DFT results

crystal	system	functional	remark	log10 uptake-rate ratio, Ru(0001) over InGaZnO₄, at 150 °C (lower bound)	log10 uptake-rate ratio, Ru(0001) over InGaZnO₄, at 250 °C (lower bound)	log10 uptake-rate ratio, Ru(0001) over InGaZnO₄, at 350 °C (lower bound)	maximum log10 ratio of uptake rates, Ru(0001) over InGaZnO₄, at 150 °C (upper bound)	maximum log10 ratio of uptake rates, Ru(0001) over InGaZnO₄, at 250 °C (upper bound)	maximum log10 ratio of uptake rates, Ru(0001) over InGaZnO₄, at 350 °C (upper bound)
bare Ru(0001) as against amorphous InGaZnO₄ with 6.9 × 10¹⁴ OH/cm²	initial uptake of RuO4 with no inhibitor, precursor partial pressure 10 Pa	transition-state theory on r2SCAN+rVV10 (no better than guessing on published processes)	this method missed its lab check on sticking probabilities; first steps on ideal surfaces, not a film's selectivity; one patch of a glass that a learned potential made; the limits are for a further step that takes 1 s or no time; the slab has a lower form; this approach missed its lab check on selectivity; uptake on Ru(0001) may be too high	7.8	7.1	6.5	11.9	10.8	11.5